Computed values

crystal; space group; case; theory; result; measured
YAgS2; P-421m; -; r2SCAN+rVV10; "density 5.02 g/cm³; energy above competing phases -13 meV/atom; cohesive energy 4.99 eV/atom"; -
Ca2H3Br; P-3m1; -; r2SCAN+rVV10; net magnetic moment 0.00 μB/atom; -
Pd3Pt5P; Cmcm; no spin; r²SCAN; formation energy -0.21 eV/atom; -
S2Sb; C2/m; -; r2SCAN+rVV10; energy above competing phases 37 meV/atom; -
SrCd; Pm-3m; -; r²SCAN; "density 5.03 g/cm³; energy above competing phases -15 meV/atom; cohesive energy 1.77 eV/atom; states at Fermi level 0.69 per eV per atom"; -
O6SnTiZn2; R3; -; HSE; computed band gap 4.46 eV; -
BCs3P2; P21/c; non-spin-polarized; r2SCAN+rVV10; "density 3.46 g/cm³; cohesive energy 3.20 eV/atom"; BCs3P2 (phase not stated): density = 3.548 g/cm³ (single crystal, calculated from X-ray cell)
sodium aluminum molybdate; P-3m1; -; r²SCAN; "highest vibration at Γ, without the longitudinal shift 1012 cm⁻¹; strongest Raman line between 120 and 400 cm⁻¹ 377 cm⁻¹; scattering efficiency of the strongest Raman line between 120 and 400 cm⁻¹ 145.5 10⁻⁹ per cm and steradian; scattering efficiency of all the Raman lines between 120 and 400 cm⁻¹, longitudinal ones aside 306.7 10⁻⁹ per cm and steradian; share of the strongest Raman line between 120 and 400 cm⁻¹ in the spectrum's area 21 %"; -
H2K2S3Sn; Cm; -; r2SCAN+rVV10; net magnetic moment 0.00 μB/atom; -
pyrophyllite-1Tc (AlHO6Si2); -; gap: G0W0; the Bethe-Salpeter equation (on r2SCAN's bands, from G0W0's gap); computed photon energy of the first bright exciton (counted from G0W0's gap) 8.59 eV; -
Li3YBi2Se2S4; P-3m1; -; r2SCAN+D4; formation energy -1.27 eV/atom; -
BrH2I2Rb; Imm2; -; r2SCAN+rVV10; volume 36.2 Å³/atom; -
F8Hg2LiTa; P-1; -; HSE; computed band gap 4.66 eV; -
sodium hydride; P63/mmc; -; r²SCAN; formation energy -0.27 eV/atom; NaH (rock-salt, Fm-3m): formation enthalpy = -14 kcal/mol, or -0.304 eV/atom
CaLi2Se4Sn; I-42m; -; r²SCAN; formation energy -1.25 eV/atom; -
AuHgPb; F-43m; -; r2SCAN with spin-orbit coupling; mean spin splitting at the Fermi level in r2SCAN 126 meV; -